Computed values

With transition-state theory with Eckart tunneling on r2SCAN-D4//ωB97X-D3(BJ), we obtain for the gas-phase oxidative addition Rh(acac)(cod) + CH4 → RhH(acac)(CH3)(cod) (acac: acetylacetonate, cod: 1,5-cyclooctadiene) (remark: the same calculation in ωB97M-V missed its lab check on rates; may be far slower at low pressure) a log10 rate constant (cm3 molecule-1 s-1, 100 °C, high-P limit) of -32.9, a log10 rate constant (cm3 molecule-1 s-1, 200 °C, high-P limit) of -28.7, a log10 rate constant (cm3 molecule-1 s-1, 300 °C, high-P limit) of -25.9 and a log10 rate constant (cm3 molecule-1 s-1, 400 °C, high-P limit) of -23.8.